Simulation summary

1. wurtzite Zn0.67Mg0.33O with scandium substituted on 8.33% of cation sites and a compensating cation-vacancy concentration of 4.17% of cation sites, zero stress, one Zn26Mg16Sc4O48 special quasirandom structure (SQS): DFT-PBEsol (remark: not checked against measurements) a lattice parameter 3.299 Å, c-axis lattice constant 5.020 Å
2. the reaction Rh(CH2CHCH2)3* → Rh(CH2CHCH2)2* + CH2CHCH2* on Rh(111) precovered with 3.2 CH2CHCH2 per nm², 1.57 nm² cell: rev-vdW-DF2 (remark: this method missed its lab check on clean surfaces' barriers; only an estimate, as no saddle converged) E_TS − E_IS, with the adsorbed reactant as initial state 0.95 eV, transition-state energy relative to the gas-phase reactant 0.51 eV
3. PtAl2 (Fm-3m, cubic): RPBE on rescaled r2SCAN geometries (remark: not checked against measurements) area-normalized bulk ballistic conductance G_bal/A along [110] at room temperature 0.865 ×10¹⁵ S/m²
4. amorphous In-Ga-Zn oxide (In:Ga:Zn = 1:3:6), O atom (bonded to 2 In and 1 Ga; 3.69 Å from the defect) at two interstitial H from a split H2 (charge 0; as one H on metal and a hydroxyl; the metals nearest to either H are Zn at 1.7 Å, Zn at 1.8 Å, Ga at 2.3 Å, Zn at 2.5 Å and In at 2.7 Å): DFT-r2SCAN (remark: not checked against measurements; a learned potential made the glass; with the core hole its sign may differ) initial-state O 1s core-level shift (CLS) from the mean O binding energy in the defect-free film -0.38 eV, O 1s binding energy shift without final-state effects, relative to the same atom in the absence of the defect 0.14 eV